First-principles data

compound & space group & system & method & volume per atom [Å^3/atom] \\
\hline
VPd$_2$Cu intermetallic & I4/mmm & - & HSE06 & 14 \\
Nb$_7$Au intermetallic & P4/mmm & 16 GPa & rev-vdW-DF2 & 17 \\